Computed values

When spinel Y2CdSe4 (Fd-3m) is calculated with evGW0, the calculated energy gap is 2.1 eV.
We ran r2SCAN+U on NiTi5Nb18O36 (P3) (remark: the magnetic order is undecided) and found that its largest local moment is 1.67 Bohr magnetons and its saturation magnetization is 0.00 T.